Relaxed structures from a DFT study of the reaction SiH2Cl2* → SiH2Cl* + Cl* on Ru/Si-terminated CsCl-type RuSi(110) precovered with 3.1 PF3 per nm²

They can include metastable forms and reference structures, such as a clean host or a free molecule. Learned potentials proposed many of the starting structures, and made any amorphous part.

A slab (F9P3Ru32Si32), relaxed in rev-vdW-DF2 with the first 32 atoms held:
76
Lattice="10.1525 0 0 -3.3842 9.5719 0 0 0 22.5" pbc="T T F"
Ru 0.846 1.196 6
Si 3.384 1.196 6
Ru 5.922 1.196 6
Si 8.46 1.196 6
Si 0 3.59 6
Ru 2.538 3.59 6
Si 5.076 3.59 6
Ru 7.614 3.59 6
Ru -0.846 5.982 6
Si 1.692 5.982 6
Ru 4.23 5.982 6
Si 6.768 5.982 6
Si -1.692 8.375 6
Ru 0.846 8.375 6
Si 3.384 8.375 6
Ru 5.922 8.375 6
Si 0 0 8.072
Ru 2.538 0 8.072
Si 5.076 0 8.072
Ru 7.614 0 8.072
Ru -0.846 2.393 8.072
Si 1.692 2.393 8.072
Ru 4.23 2.393 8.072
Si 6.768 2.393 8.072
Si -1.692 4.786 8.072
Ru 0.846 4.786 8.072
Si 3.384 4.786 8.072
Ru 5.922 4.786 8.072
Ru -2.538 7.179 8.072
Si 0 7.179 8.072
Ru 2.538 7.179 8.072
Si 5.076 7.179 8.072
Ru 5.925 1.196 10.1
Ru 2.534 3.591 10.102
Ru 4.293 5.937 10.127
Ru -0.844 5.979 10.102
Ru 0.782 8.419 10.127
Ru 5.921 8.378 10.1
Ru 0.837 1.203 10.172
Si 3.396 1.218 10.164
Si 8.444 1.174 10.178
Si 0.019 3.616 10.177
Si 5.061 3.567 10.164
Ru 7.624 3.584 10.171
Si 1.694 5.985 10.159
Si 6.785 6.001 10.164
Si -1.708 8.354 10.164
Si 3.383 8.374 10.157
Ru 4.226 2.39 12.12
Ru 0.861 4.806 12.128
Ru 2.54 7.181 12.072
Ru 7.613 7.174 12.121
Ru 4.22 9.558 12.126
Si 1.696 2.415 12.217
Si 6.755 2.373 12.208
Si -1.673 4.797 12.217
Si 5.051 7.189 12.25
Si 1.71 9.552 12.249
Si 6.753 9.553 12.209
Ru 2.527 0.005 12.318
Ru 9.305 2.392 12.336
Si 3.372 4.812 12.259
Ru 5.931 4.777 12.318
Si 0.029 7.177 12.259
P 9.27 2.343 14.537
P 5.806 4.867 14.527
P -0.73 9.491 14.527
F 4.873 5.931 15.229
F 0.584 8.965 15.229
F -0.336 1.078 15.313
F 7.895 2.431 15.312
F 5.291 3.605 15.32
F -1.749 8.588 15.322
F 2.509 1.244 15.373
F -0.106 3.447 15.353
F 7.104 5.168 15.375
